DFT results

## Sr4Al5Cd (space group Amm2)
r²SCAN results
density of states within about 0.2 eV of the Fermi level: 0.612 states/eV per atom
shear modulus (Hill average): 22.72 GPa
Young's modulus (Hill average): 55.36 GPa
Poisson's ratio (Hill average): 0.218
longitudinal speed of sound in a polycrystal: 4.369 km/s
transverse speed of sound in a polycrystal: 2.623 km/s

## V2TiS4Se2 (space group P3m1), fixed V2CrS4Se2 cell
r2SCAN+rVV10 results
density of states within about 0.2 eV of the Fermi level: 0.212 states/eV per atom
spin polarisation near the Fermi level: -39.80 %
largest spin moment on one atom: 1.045 μB

## NiAs-type niobium(II) sulfide (space group P63/mmc)
HLE17 results
density of states within about 0.2 eV of the Fermi level: 0.745 states/eV per atom
mean Fermi velocity: 4.868 10⁵ m/s

## L12 Ni3Sn (space group Pm-3m), under biaxial strain of +0.5% in the (001) plane
HSE06 results
remark: doubtful: the average over energy may be far from the value at the Fermi level itself, and can even change the other way
density of states within about 0.2 eV of the Fermi level: 0.376 states/eV per atom

## Hf4InC2As (space group P-6m2)
r²SCAN results
density of states within about 0.2 eV of the Fermi level: 0.361 states/eV per atom

## Hf4Fe3Co (space group P4/mmm)
HSE06 results
remark: doubtful: the cell isn't fully relaxed
density of states within about 0.2 eV of the Fermi level: 0.415 states/eV per atom
spin polarisation near the Fermi level: -8.58 %
largest spin moment on one atom: 2.383 μB

## In5CN4 (space group I4/m)
PBEsol results
density of states within about 0.2 eV of the Fermi level: 0.461 states/eV per atom

## Sc2Cu6Ge (space group C2/m)
AM05 results
density of states within about 0.2 eV of the Fermi level: 0.529 states/eV per atom